Simulation summary

Q: What does DFT (PBEsol) give for cubic Zn6HfO8 (Fm-3m, no. 225)?
A: The E_f is -1.68 eV per atom.

Q: What does DFT-LDA give for tetragonal Zr3SiO8 (I-42m, no. 121) (remark: doubtful: it includes the strain energy of another functional's geometry)?
A: The E_f is -3.67 eV per atom.

Task: estimate the BEEF-vdW result for VZr2Se6 (P-31m).
Answer: E_f -1.06 eV per atom

Task: estimate the PET-OMAD-S (machine-learned potential) result for NbWVC3 (Cm).
Answer: E_f -0.25 eV per atom

Q: What does r2SCAN+D3(BJ) give for triclinic YBrCl2 (P1, no. 1)?
A: The E_f is -2.58 eV per atom.

Q: What does DFT (PBEsol) give for WPdPt (Cmcm)?
A: The E_f is -0.27 eV per atom.

Task: estimate the PBEsol+D3(BJ) result for trigonal Mg3CdO4 (P3m1, no. 156).
Answer: E_f -2.24 eV per atom

Q: What does DFT (r2SCAN) give for orthorhombic W2CuNi (Pmm2, no. 25)?
A: The E_f is 0.24 eV per atom.